Computed values

Compound, Symmetry, System, Theory, Remark, Result
Ru(0001) surface with a monolayer of hydrogen adsorbed at fcc hollow sites, -, "Al atom (bonded to C and 2 Cl, and to Ru of the surface) of intact adsorbed AlMeCl2, coverage 0.99 per nm²", r2SCAN on r2SCAN+rVV10 geometries, -, Bader charge on Al in the ground state 2.27 e; q_Bader(Al) with the core hole (hole charge included) 2.03 e; adsorbate Bader electron gain in the core-hole state (overstates charge transfer) 0.78
hydroxylated α-Al2O3(0001) termination with 15.3 μ-OH/nm², -, "surface Al atom (bonded to 6 O, and to Al of the adsorbate; 3.1 Å below the adsorbate-free surface's top heavy atom) beside the adsorbed product of the step O-H* + (O)2AlEt* → (O)3Al* + C2H6 (earlier: AlEt3 monomer binds at O-H and loses Et as C2H6, then the grafted group loses Et as C2H6 to another O-H), coverage 0.73 per nm²", r2SCAN on r2SCAN+rVV10 geometries, the product may have lower forms, Bader charge on Al in the ground state 2.51 e; q_Bader(Al) with the core hole (hole charge included) 2.96 e
Al(111) (clean surface), -, "surface Al atom (bonded to 9 Al, and to Si of the adsorbate; 0.1 Å above the adsorbate-free surface's top heavy atom) beside the adsorbed product of the step SiCl4 → SiCl3* + Cl*, coverage 0.91 per nm²", r2SCAN on r2SCAN+rVV10 geometries, the product may have lower forms, Bader charge on Al in the ground state 0.63 e; q_Bader(Al) with the core hole (hole charge included) -1.00 e
bare Pd(111), -, "Al atom (in C2H6Al; bonded to 2 C, and to 3 Pd of the surface) of the adsorbed product of the step AlMe3 → AlMe2* + Me*, coverage 0.95 per nm²", r2SCAN on r2SCAN+rVV10 geometries, the product may have lower forms, Bader charge on Al in the ground state 2.11 e; q_Bader(Al) with the core hole (hole charge included) 1.50 e; adsorbate Bader electron gain in the core-hole state (overstates charge transfer) 1.42
cubic AlAs, -, "C-vacancy pair (CAs–VAs), charge +2, atom: Al with 1 C at 1.95 Å and 2 As at 2.46 Å, 1.9 Å from the defect", r2SCAN, -, ground-state Bader charge of Al 1.99 e; defect-induced change in the Bader charge on aluminum 0.00 e
TiSi2, "Cmcm, No. 63", "Al dopant on a Si site (AlSi), the lowest of the inequivalent sites", r2SCAN, -, Bader charge on Al 1.30 e; local magnetic moment on Al 0 Bohr magnetons; relaxation volume ΔV_rel 2.3 Å³; minimum Al-Si distance 2.53 Å; minimum Al-Ti distance 2.71 Å
interstitial Al in amorphous Hf2Si2O5N2, -, "charge +1, mean over cells", r2SCAN, a learned potential made the glass; charge or spin leaves the guest in some cells, q_Bader(Al) at the starting point of migration 2.56 e; initial-state total magnetic moment for migration 0.0 Bohr magnetons; distance from Al to its nearest atom at the start of migration 1.73 Å; lattice strain energy of the amorphous network before the migration jump 7.75 eV
ordered Hf0.5Zr0.5O2, "Pc, No. 7", "Al-Y pair (AlZr–YHf), polar orthorhombic phase, Hf and Zr in alternate (001) planes, charge 0, atom: Al with 6 O at 1.84 to 2.08 Å, part of the defect", r2SCAN, -, ground-state Bader charge of Al 2.51 e
wurtzite AlN, "P63mc, No. 186", "C-Ga pair (CN–GaAl), charge -1, atom: Al with 1 C at 1.89 Å and 3 N at 1.91 to 1.92 Å, 1.9 Å from the defect", r2SCAN, -, ground-state Bader charge of Al 2.38 e; defect-induced change in the Bader charge on aluminum -0.03 e
hydroxylated hexagonal La2O3(0001) surface at a coverage of 10.0 OH nm⁻², -, "Al atom (in C2H6Al; bonded to 2 C, and to 2 O of the surface) of the adsorbed product of the step O-H* + AlMe3 → O-AlMe2* + CH4, coverage 0.83 per nm²", r2SCAN on r2SCAN+rVV10 geometries, "one of several forms of this termination; the surface is metastable, as it has a lower form; the product may have lower forms", Bader charge on Al in the ground state 2.37 e
monoclinic ZrO2, "P21/c, No. 14", "Al-Hf pair (AlZr–HfZr), charge -1, atom: Al with 6 O at 1.86 to 2.13 Å, part of the defect", r2SCAN, -, ground-state Bader charge of Al 2.52 e
"hydroxylated monoclinic HfO2(-111), with 2.3 terminal OH and 2.3 bridging OH per nm²", -, "Al atom (in C3H7AlO; bonded to O, and to 3 O of the surface) of the adsorbed product of the step O-H* + O-AlMe(OiPr)* → (O)2Al(OiPr)* + CH4 (earlier: AlMe2(OiPr) monomer binds at O-H and loses Me as CH4), coverage 0.76 per nm²", r2SCAN on r2SCAN+rVV10 geometries, the product may have lower forms, Bader charge on Al in the ground state 2.45 e; q_Bader(Al) with the core hole (hole charge included) 2.86 e; adsorbate Bader electron gain in the core-hole state (overstates charge transfer) 0.45
4H-SiC, P63mc, "Al on Si's site next to O on C's site, 4H polytype, charge -1, on the Si site with 4 C at 1.88 to 1.89 Å and the C site with 4 Si at 1.88 to 1.90 Å, atom: Al with 1 O at 1.91 Å and 3 C at 1.97 to 2.02 Å, part of the defect", r2SCAN, -, ground-state Bader charge of Al 2.30 e